Calculated properties

rev-vdW-DF2 predicts that the step in which adsorbed cyclo[C(CH<sub>2</sub>)CCCHCH] gives up H to the Al-terminated ZrAl<sub>3</sub>(110) surface of the D0_23 phase, leaving cyclo[C(CH)CCCHCH]* has a breaking C-H bond distance at the TS of 1.52 Å, a modulus of the imaginary harmonic frequency of the transition structure on a rigid slab of 1028 cm-1, a net QTAIM charge on the adsorbate in the transition state of -3.82 e and a change in forward activation energy on including zero-point energy of -0.18 eV.

RPBE//rev-vdW-DF2 gives the dissociation of adsorbed SiH<sub>4</sub> into adsorbed SiH<sub>3</sub> and H on Ni/Si-terminated NiSi(111) with 6.9 preadsorbed Cl atoms per nm² (1.16 nm² cell) (remark: it binds differently on the clean surface; the clean surface's value is doubtful) a ΔΔE_TS (covered − clean, each vs. gas phase) of 0.57 eV.

LAK on r2SCAN geometries predicts that an O atom (bonded to 2 Ga and 1 Zn; 2.59 Å from the defect) at an O vacancy with one H 2.1 Å away (charge -1; as H on metal; the missing O was bonded to 3 Ga; the metals nearest to the vacant site are Ga at 1.5 Å, Ga at 1.7 Å, Ga at 2.5 Å, Ga at 3.5 Å and Zn at 3.5 Å) in amorphous gallium-zinc oxide (5:1 Ga:Zn) (remark: such values missed their lab check; a learned potential made the glass; metals trap two of the electrons) has an electric quadrupole coupling constant C_Q of the O-17 nucleus of 4.69 MHz.

r2SCAN predicts that B1-phase AlN with Sr occupying 8.33% and Ge occupying 8.33% of cation sites (stress-free, one quasi-random Al40Sr4Ge4N48 cell) (remark: not checked against measurements) has a lattice constant a of 4.188 Å.